Within r2SCAN+rVV10, the band of the rock of CH3 bonded to Si (mixed with the antisymmetric Si-C stretch of CH3 bonded to Si; the 2nd highest in wavenumber of 3 such; 2 modes per cell) at the reacting site before the step O-SiMe3* + Al2Me6 → O-Al2Me5* + SiMe4 (earlier: SiMe3(NMe2) binds at O-H and loses NMe2 as HNMe2) on hydroxylated α-cristobalite SiO$_{2}$(101) (single silanols, 4.9 OH/nm²) (1.6 nm² surface cell) (remark: not checked against measurements) is found to have an infrared intensity (per cell, field normal to the surface) of 0.1 km/mol.
Within r2SCAN+rVV10, the band of the O-H stretch of OH bonded to Ga and In (one mode per cell) at the reacting site before the step O-SiH2(NEt2)* + H2O → O-SiH2(OH)* + HNEt2 (earlier: SiH2(NEt2)2 binds at O-H and loses NEt2 as HNEt2) on amorphous InGaZnO4 with 6.9 OH per nm² (1.2 nm² cell) (remark: not checked against measurements; one small patch, and a learned potential made the glass) is found to have an infrared intensity (per cell, field normal to the surface) of 16 km/mol.